{"formula": "zincite (zinc(II) oxide)", "case": "complex of H in an interstitial position and a Si dopant on a Zn site, net spin moment: 1 μB for charge +2, 0 μB for charge +1", "xc": "DD-r2SCAN", "remark": "one charge is never the lowest (negative U); the pair isn't bound at some charges; such values missed their lab check", "vertical luminescence energy for conduction-band electron capture, initial defect charge +2 [eV]": 0.40, "vertical optical ionization energy, electron to the conduction band, initial charge state +1 [eV]": 3.28, "vertical luminescence energy for valence-band hole capture, initial defect charge +1 [eV]": 0.07, "vertical photoionization energy for hole emission from charge state +2 [eV]": 2.95}
{"formula": "4H-silicon carbide", "case": "complex of a missing C atom and a Sc dopant on a Si site, ground-state configuration in each charge state", "xc": "hybrid DFT (HSE06)", "remark": "not checked against measurements", "relaxation volume in charge state 0 [Å^3]": 4.8, "slope of the defect formation energy versus biaxial strain in the (001) plane (tensile positive) for charge state 0 [meV/%]": -87, "dE_f/dε for uniaxial stress ∥ [100] (ε > 0 in tension, q = 0, min. over orientations) [meV/%]": -67, "maximum ∂E_form/∂ε over orientations, uniaxial tension along [100] with lateral relaxation, charge state 0 [meV/%]": 31}
{"formula": "tetragonal Ru2Al3", "sg": "I4/mmm, tetragonal", "case": "suspended (001)-oriented film, 2.86 nm in thickness,, atomic layers: 20, termination: Al on Ru (both faces), unrelaxed first interlayer spacing: 1.26 Å, temperature: 300 K, current direction: [010]", "xc": "RPBE on rescaled r2SCAN geometries", "remark": "not checked against measurements", "ballistic conductance normalised to width [G₀/nm]": 17.7, "area-normalized ballistic conductance [×10¹⁵ S/m²]": 0.475, "specific ballistic conductance (G/A) divided by its bulk value": 0.994, "conductivity ratio σ/σ_bulk assuming equal, constant relaxation times": 1.01}
{"formula": "Si0.5Ge0.5(100)-(2×1), with one H on each dimer atom, then modified (H replaced by Cl: 4.9 per nm²)", "case": "recoil ejection of SiCl from the surface, kick along the outward normal to the group SiCl as a whole, which has 3 Si-Ge bonds to the surface and whose Si lies 2.03 Å below the highest atom, 1.22 nm² cell at 0 K, one trajectory after a recoil of 7.965 eV", "xc": "r2SCAN molecular dynamics", "peak restoring force on the SiCl group [eV/Å]": 4.07, "Δz(SiCl) at peak force [Å]": 1.08, "SiCl exit angle relative to the normal as it clears the surface [°]": 34, "tangential translational energy of the SiCl fragment as it breaks free of the surface [eV]": 0.30, "rotation-vibration kinetic energy of the SiCl fragment as it breaks free of the surface [eV]": 0.12, "slab KE as the SiCl fragment clears the surface [eV]": 0.65}
{"formula": "amorphous Ga-Zn mixed oxide with a molar Ga-to-Zn ratio of 5:1", "case": "Ga atom (bonded to 4 O at 1.78 to 1.87 Å), defect-free quenched configuration #5", "xc": "DFT (r2SCAN)", "remark": "such values missed their lab check; a learned potential made the glass; the sign means little, as η is near 1", "⁷¹Ga quadrupolar coupling constant C_Q [MHz]": -16.2, "quadrupolar asymmetry": 0.99}
{"formula": "RhH(PF3)4/AlH3(N(CH3)3) thermal ALD process for RhAl on Al/Rh-terminated RhAl(110)", "case": "doses: 10 Pa for 2 s then 100 Pa for 10 s, with 5 s purges", "xc": "a mean-field microkinetic model on RPBE//rev-vdW-DF2 (worse than guessing on published processes)", "remark": "this model missed its lab check; growth from the precursor alone may be false; saturation is unsure, as dense layers rebuild the surface; the cycles deposit an excess of the co-reactant's metal, with solid C favoured; the co-reactant alone keeps depositing its own metal", "net Al deposition per ALD cycle at 300 °C [atoms/nm²]": 1.4e+06, "net Rh deposition per ALD cycle at 300 °C [atoms/nm²]": 0.00}
{"formula": "amorphous In-Zn mixed oxide with a molar In-to-Zn ratio of 5:1", "case": "In atom (bonded to 5 O; 3.88 Å from the defect) at an O vacancy (charge 0; the missing O was bonded to 3 In; nearest metals In at 1.5 Å, In at 1.9 Å, In at 2.7 Å, In at 2.8 Å and Zn at 2.9 Å)", "xc": "LAK on r2SCAN geometries", "remark": "such values missed their lab check, which had only other elements; a learned potential made the glass", "quadrupole coupling constant C_Q of ¹¹⁵In [MHz]": 195}
{"formula": "gaseous TaMeCl2", "case": "name: dichloro(methyl)tantalum", "xc": "G0W0@ωB97X-D3(BJ)//ωB97X-D3(BJ)", "remark": "not checked against measurements; a ground state's spin is unsure", "vertical ionization energy from occupied level 7 (counted from the HOMO, degenerate levels as one) [eV]": 13.0, "vertical ionization energy from occupied level 8 (counted from the HOMO, degenerate levels as one) [eV]": 14.2, "vertical ionization energy from occupied level 9 (counted from the HOMO, degenerate levels as one) [eV]": 14.2, "vertical ionization energy from occupied level 10 (counted from the HOMO, degenerate levels as one) [eV]": 22.0, "vertical ionization energy from occupied level 11 (counted from the HOMO, degenerate levels as one) [eV]": 24.8}
{"formula": "(111) face of bare rhodium", "case": "ordered monolayer of the phosphonic acid C6H7O3P (R-PO(OH)2 → RPO3H* + ½ H2, R = phenyl), areal density 4.6 nm⁻², 2-molecule supercell", "xc": "r2SCAN+rVV10 on rev-vdW-DF2 geometries", "remark": "this kind of calculation missed its lab check; such changes were mostly too negative", "work function difference (coated minus uncoated) [eV]": -2.31}
{"formula": "a free-standing (010) film of 6 cation layers cut from polar orthorhombic (Pmn21) HfO2", "case": "indexed on a 3.4 × 5.1 × 3.8 Å cell, with 2 H2O taken up on each face per 26 Å² cell", "xc": "HSE06 on r2SCAN+rVV10 geometries", "remark": "the same calculation in r2SCAN+rVV10 missed its lab check", "surface energy σ (mean of both faces, relative to the crystal and free H2O at 0 K) [J/m^2]": 0.14, "reaction energy per H2O taken up by the bare film (negative if exothermic) [eV]": -0.592}
{"formula": "a 6-atom Sb cluster on bare TaC(100)", "case": "unreacted with the surface", "xc": "r2SCAN+rVV10", "remark": "this method missed its lab check", "E(heaped or upright) − E(flat-lying) [eV]": 0.68}
{"formula": "monoclinic IGZO", "sg": "P2/m, monoclinic", "case": "complex of a Li dopant on a Zn site and an Al dopant on a Zn site, Ga and Zn ordered in rows, charge +1, spin 1/2, about C1 symmetry, nucleus: Al with 5 O at 1.80 to 2.09 Å, part of the defect, 4.14 Å from the atom with the most spin", "xc": "hybrid DFT (HSE06)", "remark": "the isotropic part lacks core polarization", "isotropic ²⁷Al HFCC [MHz]": -0.56, "b(²⁷Al) = (A∥ − A_iso)/2 [MHz]": 0.25}
{"formula": "zinc-blende GaP", "sg": "F-43m", "case": "N on P's site next to a vacancy of Ga, in its lowest form at each charge", "xc": "DD-r2SCAN", "remark": "not checked against measurements", "min eig(Pij), elastic dipole tensor, q = -2, EF − E_VBM = 0 (positive for expansion) [eV]": -19.3, "middle principal elastic dipole moment at charge -2, Fermi level at VBM (sign convention: positive expands the crystal) [eV]": -13.7, "largest principal elastic dipole component, q = -2, Fermi level referenced to and set at the VBM (positive sign for lattice dilation) [eV]": -6.1}
{"formula": "α-cristobalite SiO2(101) with a trimethylsiloxy grafting density of 2.4 nm⁻² and 2.4 OH groups per nm²", "case": "band of the rock of CH3 bonded to Si (mixed with the antisymmetric Si-C stretch of CH3 bonded to Si; motion of the slab's own bonds; the 3rd highest in wavenumber of 3 such; 9 modes per cell), in-plane cell area of 1.6 nm²", "xc": "rev-vdW-DF2", "remark": "such values missed their lab check in r2SCAN+rVV10; one of several forms of this termination; less sure, as it couples to atoms that were held", "harmonic freq. (intensity-weighted avg.) [1/cm]": 666}
{"formula": "the aqueous cleavage of the Si-O bond of Si(OH)F2-OSiH3 (a cluster model of SiO2) by H3PO4", "case": "no further explicit waters, etchant at 1 mol/L, associative path", "xc": "ωB97M-V/SMD//B3LYP-D4", "remark": "this method missed its lab check", "E_elec(RC) rel. to isolated reactants [kJ/mol]": -39.7, "TS1 electronic energy relative to the free reactants (Si-O bond forms) [kJ/mol]": -29.8, "electronic energy of INT1 (adduct) relative to the isolated reactants [kJ/mol]": -34.1, "electronic energy of TS2 (H transfer) relative to the separated reactants [kJ/mol]": 2.4, "electronic energy change on forming the second intermediate (an adduct) from the isolated reactants [kJ/mol]": -8.5, "TS3 electronic energy (Si-O bond breaks, vs. free reactants) [kJ/mol]": -6.4}
{"formula": "surface reaction CH3CHCH2(ads) → CH3CHCH(ads) + H(ads) on ScSi(010) with mixed Sc/Si termination (c < a < b)", "xc": "optB88-vdW//rev-vdW-DF2", "remark": "the same calculation in rev-vdW-DF2 missed its lab check", "activation barrier relative to the adsorbed reactant [eV]": 0.83, "apparent activation energy relative to the gas-phase reactant [eV]": -0.04}